We ran DFT-PBEsol on In4AlP3Sb2 (I-4m2) and found that its atomic volume is 28 Å^3/atom. We ran DFT-r2SCAN on Sc5PtAu4 (P4/mmm) and found that its atomic volume is 19 Å^3/atom. We ran DFT-PBEsol on Mg2WPd9 (P4/mmm) and found that its atomic volume is 15 Å^3/atom. We ran DFT-r2SCAN on MgRh4ZnGa2 (P4/mmm) and found that its atomic volume is 14 Å^3/atom. When Sc2CoAl4Ge2 (I4/mmm) is calculated with DFT-PBEsol, the atomic volume is 17 Å^3/atom. We ran DFT-PBEsol on CoCuAl (P21/m) and found that its atomic volume is 12 Å^3/atom. When Li2IrBr6 (P-31m) is calculated with HSE06+D3(BJ), the atomic volume is 24 Å^3/atom. When Mg2Rh3Si (Cmmm) is calculated with r2SCAN+SOC, the atomic volume is 14 Å^3/atom.